DFT results

r²SCAN + spin-orbit coupling run on MnNi14Cu (P4/mmm) finished: orbital magnetic moment of manganese with spins along c = 0.014 μ_B, Mn orbital magnetic moment (spin quantization axis along a) = 0.016 μ_B
r²SCAN+rVV10 run on film of HfSe3(001) on BaAu2P4(001) finished: work of separation (WoS) = 0.71 J m⁻², minimum distance across the interface d_min = 3.29 Å, dipole-induced potential shift at the interface = 2.63 eV
r²SCAN+rVV10 run on Ba5Bi2P (No. 15) finished: spin polarization P at the Fermi energy = 94 %
DFT-r2SCAN run on amorphous Co67Zr7B26 (remark: a learned potential made the glass; the density missed its lab check) finished: mean coordination by solid-angle shells = 11.885, mean bond length by solid-angle shells = 2.421 Å
r²SCAN with HSE06 band edges run on Nb3Sn on Cd2SeTe(001) (remark: this method failed its lab check) finished: Schottky barrier to the conduction band = 0.18 eV, Schottky barrier to the valence band = 0.92 eV
HSE06 + spin-orbit coupling run on ordered InSe0.75S0.25 (No. 186) finished: Seebeck coefficient α at 600 K without doping = -449 uV/K, Seebeck coefficient α at 900 K without doping = -316 uV/K
r²SCAN+rVV10 run on Ag2SnTe3 (Cmc21) finished: root-mean-square displacement of Ag along one axis at 0 K = 0.056 Å, root-mean-square displacement of Sn along one axis at 0 K = 0.043 Å, root-mean-square displacement of Te along one axis at 0 K = 0.045 Å
DFT-r2SCAN run on La2PtAu3 (No. 25) finished: EFG Vzz (Pt) = -30.2 ×10²¹ V/m², η of the EFG at Pt = 0.95
DFT-r2SCAN run on NaMn5S8 (P1) finished: magnetic moment = 0.0 μB/atom
r²SCAN shifted to the HSE06 gap run on lacunar spinel GaMo4Se8 finished: n∞ = 3.47, high-frequency relative permittivity = 12.0, 589 nm refractive index = 3.82, direct absorption onset at α = 1 μm⁻¹ = 1.13 eV, computed absorption threshold measured from the band-gap energy = 0.10 eV, direct absorption onset at α = 10 μm⁻¹ = 1.96 eV
DFT-r2SCAN run on Ca2CoRh2Ir2B4 (No. 69) finished: η of the EFG at Rh = 0.15, EFG Vzz (Ir) = 31.8 ×10²¹ V/m², η of the EFG at Ir = 0.41
DFT-r2SCAN run on Na3Sc(BO3)2 (P21/c), at 300 K finished: κ-weighted median phonon lifetime for transport along the least conductive direction = 0.93 ps
r²SCAN+rVV10 with HSE06 band edges run on monolayer Bi2Te3 supported on NbSe2 (remark: this method failed a lab check: a barrier's change between two contacts, against spectra) finished: Schottky barrier to the conduction band = 0.243 eV, Schottky barrier to the valence band = 0.195 eV
DFT-r2SCAN run on CoIr5Ga4 (No. 123) finished: EFG Vzz (Co) = 0.97 ×10²¹ V/m², Co quadrupolar coupling constant CQ (absolute value) = 9.81 MHz, highest-frequency Co NQR line = 2.10 MHz
r²SCAN + spin-orbit coupling run on Ba2MgBi2 (No. 36), holes (remark: The undoped crystal's own electrons and holes change the coefficient by 10 μV/K or more up to 10¹⁸ per cm³ at 600 K and up to 10¹⁹ at 900 K, and the second set's often at heavier doping and lower temperature too. Those values hang on the gap, and on giving electrons and holes the same relaxation time. r2SCAN usually makes a gap too narrow. HSE06 gives these bands a gap of 0.47 eV) finished: 900 K Seebeck coefficient when doped to 1e+18 carriers per cubic centimeter = 0 uV/K
DFT-r2SCAN run on Sc2CoInC (No. 123) finished: Curie–Weiss temperature = 220 K, largest spin-wave velocity = 49 km/s